Simulation summary

SnSi2O6 (space group C222, orthorhombic), ordered P2 structure with 33% unlike-atom pairs; SCAN (remark: doubtful: it includes the strain energy of another functional's geometry); energy relative to the C222 order with 67% unlike pairs: 20.11 meV/atom